According to r2SCAN meta-GGA, the yttrium–carbon complex (YZr–CO) in HZO (HfZrO4) in Pc, #7 (polar orthorhombic phase, Hf and Zr in alternate (001) planes, charge -1, on the O site with 2 Hf at 2.13 to 2.25 Å and 2 Zr at 2.13 to 2.26 Å, atom: C with 1 O at 1.59 Å, 2 Hf at 2.11 to 2.32 Å, 1 Zr at 2.12 Å and 1 Y at 2.45 Å, part of the defect) has a net Bader charge on C in the ground state of -1.03 e. At the r2SCAN on r2SCAN+rVV10 geometries level, a C atom (bonded to O and Co, and to O of the surface) of intact adsorbed Co(CO)3(NO) on hydroxylated monoclinic HfO2(-111) surface (2.3 terminal OH/nm², 2.3 bridging OH/nm²) (adsorption density 0.76 nm⁻²) (remark: a bond of the surface opens; less sure, as electrons probably drifted into a level that the hole pulls down) shows a Bader charge of C with the core hole (hole charge included) of 0.43 e and a gain in QTAIM electron population of the adsorbate due to the core hole (exaggerates the charge transfer) of 0.72. According to r2SCAN on r2SCAN+rVV10 geometries, a C atom (in C2H2; bonded to H and C, and to Ge of the surface) of reacted C2H2 (inserted into a surface Ge-Si bond) on hydrogen-passivated Si0.5Ge0.5(100)-2×1 surface (one H on each dimer atom) (adsorption density 0.82 nm⁻²) (remark: one random arrangement of the alloy; other products may be lower) has a C Bader charge (ground state) of -0.38 e. At the r2SCAN on r2SCAN+rVV10 geometries level, a C atom (bonded to H and 2 C; C-C 1.41 Å; one of 3 alike) of adsorbed MgCp2 (with a ligand detached from its metal) on amorphous Al2O3 with 7.2 OH per nm² (coverage 0.90 per nm²) (remark: one small patch, and a learned potential made the glass; the surface is metastable, as it has a lower form; partly dissociated, with a bond stretched by over 18%; a bond of the surface opens) shows a C Bader charge (ground state) of 0.01 e, a Bader charge of C with the core hole (hole charge included) of -1.24 e, a gain in QTAIM electron population of the adsorbate due to the core hole (exaggerates the charge transfer) of 0.11 and an initial-state C 1s CLS range over like atoms (max − min) of 0.14 eV.